perturbation theory (r2SCAN) gives orthorhombic InO(OH) in Pmn21, #31 an ε_∞ (AMSET input) of 3.8.
perturbation theory (r2SCAN) predicts that monoclinic Zn3In2Te6 in C2, #5 (temperature: 900, bands: hse06, carriers: holes, doping: 19) has an ε_∞ (AMSET input) of 8.5.
perturbation theory (r2SCAN) gives Cd2SeS in R3m an ε_∞ (AMSET input) of 6.0.
perturbation theory (r2SCAN) gives HgIn4P4S in R3m an ε_∞ (AMSET input) of 9.6.
perturbation theory (r2SCAN) predicts that Cu2ZnSiTeS3 in Cm has an ε_∞ (AMSET input) of 7.7.
perturbation theory (r2SCAN) gives CaSn4Te5 in R-3m (temperature: 900, bands: hse06, carriers: electrons, doping: 19) an ε_∞ (AMSET input) of 24.5.
perturbation theory (r2SCAN) gives tetragonal In2TeSe2 in I41md, #109 an ε_∞ (AMSET input) of 6.0.
perturbation theory (r2SCAN) gives orthorhombic Ca2BiF in Cmcm, #63 (temperature: 900, bands: hse06, carriers: electrons, doping: 19) an ε_∞ (AMSET input) of 7.8.
perturbation theory (r2SCAN+U) predicts that ZrGeO3 in R-3 has an ε_∞ (AMSET input) of 4.6.
perturbation theory (r2SCAN) predicts that Sc2O3 in R-3c has an ε_∞ (AMSET input) of 4.4.
perturbation theory (r2SCAN) gives tetragonal MgCdZn2Te4 in I-4, #82 (temperature: 900, bands: hse06, carriers: electrons, doping: 19) an ε_∞ (AMSET input) of 6.9.
perturbation theory (r2SCAN) gives rhombohedral MgZnTeSe in R3m, #160 an ε_∞ (AMSET input) of 5.8.